| Compound | System | Theory | Remark | Result |
|---|---|---|---|---|
| hydroxylated (0001) surface of wurtzite ZnO with 5.6 bridging OH groups per nm² | C atom (in C5H13InNO; bonded to 3 H and N; one of 2 alike) of the adsorbed product of the step O-InMe(dmp)* + H2O → O-In(OH)(dmp)* + CH4 (earlier: InMe2(dmp) binds at O-H and loses Me as CH4; dmp = 3-dimethylaminopropyl), coverage 0.92 per nm² | r2SCAN+rVV10 | the slab has an unscreened polarization field; the product may have lower forms | distance from C to its nearest bonded H neighbour 1.09 Å; C-H bond length (max) 1.10 Å; C–N bond length 1.46 Å; height along the surface normal, measured from the adsorbate-free slab's topmost heavy atom 2.3 Å |
| clean m-HfO2(001) | C atom (bonded to 3 H and Si; one of 3 alike) of intact adsorbed SiMe3(NMe2), coverage 0.95 per nm² | r2SCAN+rVV10 | the surface is metastable, as it has a lower form; a bond of the surface opens | distance from C to its nearest bonded H neighbour 1.09 Å; C-H bond length (max) 1.10 Å; C–Si bond length 1.87 Å; height along the surface normal, measured from the adsorbate-free slab's topmost heavy atom 2.3 Å |
| (OH + H)/Ge(100)-(2×1) (one pair per dimer, all OH on one side of the row) | C atom (in C2H4; bonded to 2 H and C, and to Ge of the surface; one of 2 alike) of reacted C2H4 (inserted into a surface Ge-Ge bond), coverage 0.78 per nm² | r2SCAN+rVV10 | other products may be lower | distance from C to its nearest bonded H neighbour 1.09 Å; C-H bond length (max) 1.10 Å; d_C-C 1.52 Å; bond length between adsorbate C and surface Ge 1.98 Å; height along the surface normal, measured from the adsorbate-free slab's topmost heavy atom 0.0 Å |
| bare θ-TaN(0001), ending in Ta | C atom (in C4H12NSi; bonded to 3 H and Si, and to Ta of the surface) of reacted SiMe3(NMe2) (split into C4H12NSi (on Ta), CH2 (on Ta) and H (on Ta)), coverage 1.12 per nm² | r2SCAN+rVV10 | the surface is metastable, as it has a lower form; other products may be lower | distance from C to its nearest bonded H neighbour 1.09 Å; C-H bond length (max) 1.13 Å; C–Si bond length 1.91 Å; bond length between adsorbate C and surface Ta 2.66 Å; height along the surface normal, measured from the adsorbate-free slab's topmost heavy atom 2.7 Å |
| Ta(110) (clean surface) | C atom (in C5H12AlO; bonded to 3 H and C, and to Ta of the surface) of reacted AlMe2(OiPr) (split into C5H12AlO (on Ta) and H (on Ta)), coverage 0.81 per nm² | r2SCAN+rVV10 | other products may be lower | distance from C to its nearest bonded H neighbour 1.09 Å; C-H bond length (max) 1.11 Å; d_C-C 1.50 Å; bond length between adsorbate C and surface Ta 2.76 Å; height along the surface normal, measured from the adsorbate-free slab's topmost heavy atom 2.8 Å |
| Cu(111) (clean surface) | C atom (in C2H6Al; bonded to 3 H and Al; one of 2 alike) of the adsorbed product of the step AlMe3 → AlMe2* + Me*, coverage 1.14 per nm² | r2SCAN+rVV10 | the product may have lower forms | distance from C to its nearest bonded H neighbour 1.09 Å; C-H bond length (max) 1.10 Å; C–Al bond length 1.97 Å; height along the surface normal, measured from the adsorbate-free slab's topmost heavy atom 3.2 Å |
| hydroxylated α-Al2O3(0001), with 15.3 bridging OH per nm² | C atom (in C4H13AlNO; bonded to 2 H, N and C) of the adsorbed product of the step O-AlH2(NEtMe2)* + H2O → O-AlH(OH)(NEtMe2)* + H2 (earlier: AlH3(NEtMe2) binds at O-H and loses H as H2), coverage 0.73 per nm² | r2SCAN+rVV10 | the product may have lower forms | distance from C to its nearest bonded H neighbour 1.09 Å; C-H bond length (max) 1.10 Å; C–N bond length 1.49 Å; d_C-C 1.52 Å; height along the surface normal, measured from the adsorbate-free slab's topmost heavy atom 2.9 Å |
| Si(100)-(2×1), with one Cl on each dimer atom | C atom (in C6H18AlN3; bonded to 3 H and N; C-N 1.49 Å; one of 2 alike) of reacted Al(NMe2)3 (turned into C6H18AlClN3 (with Cl from the slab, on Si)), coverage 0.85 per nm² | r2SCAN+rVV10 | other products may be lower | distance from C to its nearest bonded H neighbour 1.08 Å; C-H bond length (max) 1.10 Å; height along the surface normal, measured from the adsorbate-free slab's topmost heavy atom 0.0 Å |
| clean m-ZrO2(-111) | C atom (in C4H9S; bonded to 3 H and C) of reacted BuSH (split into C4H9S (on Zr) and H (on O)), coverage 0.75 per nm² | r2SCAN+rVV10 | other products may be lower | distance from C to its nearest bonded H neighbour 1.09 Å; C-H bond length (max) 1.10 Å; d_C-C 1.52 Å; height along the surface normal, measured from the adsorbate-free slab's topmost heavy atom 2.7 Å |